molybdenum disilicide (MoSi₂) [I4/mmm], no deviation from stoichiometry / r2SCAN + transition-state theory with r2SCAN vibrations (remark: this method missed its lab check on diffusion in compounds; may not be converged with the cell's size; a lower path may exist) / local Arrhenius slope −kB ∂ln D/∂(1/T) at 300 °C for net-transport, non-tracer D of Si within the basal plane 2.96 eV / log10 D of Si (D in cm²/s, net transport, not tracer) at 100 °C, perpendicular to the c axis -40.9 / log10 D of Si (D in cm²/s, net transport, not tracer) at 300 °C, perpendicular to the c axis -27.0 / log10 D of Si (D in cm²/s, net transport, not tracer) at 400 °C, perpendicular to the c axis -23.1 / pre-exponential factor of the net-transport (non-tracer) diffusion coefficient of Si in the basal plane 0.1 cm²/s / basal-plane activation volume ΔV* of the net-transport diffusion coefficient of Si (not the tracer coefficient) 0.90 atomic volumes